## BaO2F [R3m], neutral F interstitial, 32-atom cell
PBEsol results
average DOS within approximately ±0.4 eV of the Fermi level: 0.714 states/eV per atom

## tetragonal BaPtGe3 [I4mm]
SCAN+rVV10 results
average DOS within approximately ±0.4 eV of the Fermi level: 0.327 states/eV per atom

## orthorhombic CuInHfO4 [Pmc21], Zr replacing Hf, 1/4 substitution
WC results
average DOS within approximately ±0.4 eV of the Fermi level: 0.202 states/eV per atom

## tetragonal Sc2RuAgC [P4/mmm], Fe replacing Ru, 1/6 substitution
HSEsol results
average DOS within approximately ±0.4 eV of the Fermi level: 0.389 states/eV per atom
spin polarisation near the Fermi level: -5.83 %
total magnetic moment per cell: 1.629 μ_B
max. atomic spin moment ms: 2.326 μ_B

## hexagonal CoNiAs [P-62m], neutral Ni-on-As antisite (next to 3 Co and 6 Ni), 27-atom host supercell
r2SCAN results
remark: doubtful
average DOS within approximately ±0.4 eV of the Fermi level: 0.686 states/eV per atom
spin polarisation near the Fermi level: -22.23 %
total magnetic moment per cell: 6.94 μ_B
max. atomic spin moment ms: 1.761 μ_B

## rhombohedral La4AgZn2Al [R-3m], Ga replacing Al, 1/4 substitution
r2SCAN results
average DOS within approximately ±0.4 eV of the Fermi level: 0.902 states/eV per atom

## cubic ordered Mg0.5Zn0.5La [Fm-3m], neutral Zn-on-Mg antisite, 32-atom host supercell
MS-B86bl results
average DOS within approximately ±0.4 eV of the Fermi level: 0.943 states/eV per atom

## hexagonal Pd2Bi [P-62m]
SG4 results
average DOS within approximately ±0.4 eV of the Fermi level: 0.493 states/eV per atom